1. MgCd3HgTe5 in No. 160: r2SCAN electron effective mass 0.08 electron masses
2. HgZn2SSe2 in No. 156: HSE06 electron effective mass 0.11 electron masses
3. ZnSc2SeS3 in No. 8: PBEsol+U electron effective mass 1.54 electron masses
4. GaAsO4 in Cmmm: HSE06 electron effective mass 0.26 electron masses
5. Sc4SSeTe4 in No. 6: LDA (remark: doubtful) electron effective mass 0.45 electron masses
6. ordered Mg0.2Cd0.8S in No. 160: PBEsol electron effective mass 0.14 electron masses
7. B6P2AsSb3 in No. 156: HSE06 electron effective mass 0.37 electron masses
8. Ba2SrLa3N3O3 in Cm: vdW-DF2 (remark: doubtful) electron effective mass 0.64 electron masses
9. FrCdCl3 in Pm-3m: PBEsol+D3(BJ)+SOC electron effective mass 0.24 electron masses
10. MgCuP in No. 186: PBEsol electron effective mass 0.34 electron masses
11. CuAgCdGeS2Te2 in C2: mBJ electron effective mass 0.15 electron masses
12. Ba2Ga2Al2Se7S in Cm: r2SCAN electron effective mass 0.35 electron masses
13. BaCu2SiS4 in I-42m: LDA electron effective mass 0.24 electron masses
14. CaSbO2Cl in No. 11: PBEsol electron effective mass 0.82 electron masses
15. CdAc2O4 in No. 139: PBEsol electron effective mass 0.52 electron masses
16. MgIn2ZrN4 in No. 121: r2SCAN electron effective mass 0.33 electron masses
17. Pb2Zn2Se3Te in No. 6: r2SCAN electron effective mass 0.25 electron masses
18. KInO2 in P-3m1: r2SCAN electron effective mass 0.33 electron masses
19. half-Heusler NbIrGe: r2SCAN electron effective mass 0.25 electron masses
20. BaLaNO in No. 160: SCAN+rVV10 electron effective mass 0.66 electron masses
21. Ba2ScAuO6 in No. 225: LDA (remark: doubtful) electron effective mass 0.54 electron masses
22. Ba2Sb2Se5 in No. 14: r2SCAN+D3(BJ) electron effective mass 0.51 electron masses
23. NaLi2N9 in C2/m: PBEsol electron effective mass 1.39 electron masses
24. Al2S2Te in No. 109: r2SCAN electron effective mass 0.50 electron masses